Computed values

AuAg12In3 (Pmmm), +0.8% uniaxial strain along [010]
functional: LDA
density of states within about 0.4 eV of the Fermi level: 0.296 states/eV per atom

Hf3 S2 Se8 Ta2 (Cm)
functional: PBE+D3(BJ)
density of states within about 0.4 eV of the Fermi level: 0.318 states/eV per atom

Al1 B2 N3 (P3m1)
functional: r2SCAN
remark: doubtful: the average over energy may be far from the value at the Fermi level itself, and can even change the other way
density of states within about 0.4 eV of the Fermi level: 0.170 states/eV per atom

WMoN2 (Pnnm)
functional: LDA
remark: doubtful: the cells may differ in a second way, such as a distortion that only some of them made, so their differences needn't come from the stated change
density of states within about 0.4 eV of the Fermi level: 0.430 states/eV per atom
energy relative to the Cm order: 5.242 meV/atom

Hf2 Nb1 O8 Zr1 (Pmm2), +0.75% uniaxial strain parallel to [100]
functional: LDA
remark: doubtful
density of states within about 0.4 eV of the Fermi level: 0.257 states/eV per atom

C3 Mo2 Si1 Ti2 (P6_3/mmc), (0001) plane strained biaxially by -2.4%
functional: PBE
density of states within about 0.4 eV of the Fermi level: 0.464 states/eV per atom
energy relative to the unstrained cell: 19.15 meV/atom
mean in-plane stress, positive in tension: -11.25 GPa

Cl9 Cs1 W3 (P-3), (0001) plane strained biaxially by -0.8%
functional: optB88-vdW
remark: doubtful: the average over energy may be far from the value at the Fermi level itself, and can even change the other way
density of states within about 0.4 eV of the Fermi level: 0.397 states/eV per atom

Al7 Ir1 Pt4 (P2/m), at 4 GPa
functional: PBE
density of states within about 0.4 eV of the Fermi level: 0.317 states/eV per atom